| Compound | Space group | Theory | Remark | E<sub>f</sub> [eV atom⁻¹] |
|---|---|---|---|---|
| ZrCdIn<sub>2</sub> | P4/mmm | MACE-MPA-0 (machine-learned potential) | - | -0.24 |
| Co<sub>2</sub>PdSn<sub>4</sub> | R-3m | PBEsol | - | -0.22 |
| Na<sub>2</sub>SrI<sub>4</sub> | C2/m | HSE06 | doubtful: it includes the strain energy of another functional's geometry | -1.67 |
| GaHBr | Immm | GAM | - | -0.50 |
| Y<sub>2</sub>PdPtAu<sub>2</sub>Ag<sub>2</sub> | C222 | HSE06 | - | -0.69 |
| W3MoRu2 | P4/mmm | HSE06 | - | 0.25 |
| WAlB4 | P6/mmm | HSE06 | - | -0.08 |
| Ti<sub>2</sub>SiN | P6<sub>3</sub>/mmc | r²SCAN+SOC | - | -1.32 |
| AgCu<sub>2</sub>Sn<sub>4</sub> | R-3m | HSE06 | - | 0.04 |
| In2SiGeO7 | Imma | r²SCAN+D3(BJ)-ATM | - | -2.16 |
| VCrPt<sub>4</sub> | Pmmm | SevenNet-l3i5 (machine-learned potential) | - | -0.41 |
| YZrCu<sub>2</sub> | Amm2 | HSE06 | - | -0.09 |